| Compound | Symmetry | Case | expt. | Functional | Remark | Magnetic moment per atom [Bohr magnetons per atom] |
|---|---|---|---|---|---|---|
| La2CoNiO6 | R-3 | shear strain of +1.2% between the [11-20] and [1-100] directions | - | mBEEF | - | 0.30 |
| SrGdAu2Ga2 | P-3m1 | - | - | LDA+U | - | 1.21 |
| CoNiHg2 | P4/mmm | - | - | LDA | not the ground state; doubtful: it relaxed to a cell whose proportions differ from the given one's by over 8% | 0.00 |
| Li2CrOF5 | Cm | using the Li2MoOF5 cell parameters | - | HSE06 | - | 0.11 |
| TiAu2 | I4/mmm | - | - | r2SCAN | - | 0.18 |
| rhombohedral LaFeO3 | - | (0001) plane strained biaxially by +2.4%, remaining dimensions unchanged | unstrained LaFeO3 (orthorhombic perovskite, Pnma): saturation moment per atom 0.0088 μB (single crystal, in a saturating field, weak ferromagnetic moment of canted antiferromagnet, bulk) | HSE06 | - | 1.00 |
| Pd4Ni | Immm | - | - | PBEsol | - | 0.45 |
| TaVIr2O8 | Immm | -1% equibiaxial strain in (001) | - | r²SCAN+rVV10 | - | 0.05 |